1. Fe2B (101) contact on AlGaAs2 (100) [zincblende (110)]: r2SCAN+rVV10 with HSE06 band edges (remark: this method failed a lab check: a barrier's change between two metals on one substrate) n-type barrier height 0.774 eV, p-type barrier height 0.976 eV
2. Pt (111) contact on MgCO3 (10-14): r2SCAN+rVV10 with HSE06 band edges (remark: this method failed a lab check: a barrier's change between two metals on one substrate) n-type barrier height 3.56 eV, p-type barrier height 3.59 eV
3. NbPd3 (001) contact on CaMg2N2 (10-11): r2SCAN+rVV10 with HSE06 band edges (remark: this method failed a lab check: a barrier's change between two metals on one substrate) n-type barrier height 1.43 eV, p-type barrier height 1.88 eV
4. Pt2Si (100) contact on TaON (111): r2SCAN+rVV10 with HSE06 band edges (remark: this method failed a lab check: a barrier's change between two metals on one substrate) n-type barrier height 0.477 eV, p-type barrier height 2.60 eV
5. Sn (110) contact on AlF3 (0001): r2SCAN+rVV10 with HSE06 band edges (remark: this method failed a lab check: a barrier's change between two metals on one substrate) n-type barrier height 3.00 eV, p-type barrier height 7.74 eV
6. Tl (0001) contact on LaCuOSe (100): r2SCAN+rVV10 with HSE06 band edges (remark: this method failed a lab check: a barrier's change between two metals on one substrate) n-type barrier height 1.45 eV, p-type barrier height 1.17 eV
7. FeNi3 (100) contact on Zr3GeO8 (001): r2SCAN+rVV10 with HSE06 band edges (remark: this method failed a lab check: a barrier's change between two metals on one substrate) n-type barrier height 2.41 eV, p-type barrier height 3.30 eV
8. PtSn2 (110) contact on Zr3GeO8 (101): r2SCAN+rVV10 with HSE06 band edges (remark: this method failed a lab check: a barrier's change between two metals on one substrate) n-type barrier height 2.31 eV, p-type barrier height 3.40 eV